DFT results

Within r2SCAN, an O atom (bonded to 2 In and 2 Ga; 3.79 Å from the defect) at an O vacancy (charge +2; the missing O was bonded to 3 In; nearest metals In at 2.3 Å, In at 2.5 Å, In at 2.7 Å, In at 3.2 Å and Ga at 3.5 Å) in amorphous InGaZnO4 (cooled at 270 K/ps) (remark: such values missed their lab check; a learned potential made the glass) is found to have a NQCC C_Q for ¹⁷O of 2.81 MHz and an EFG asymmetry parameter η of 0.63.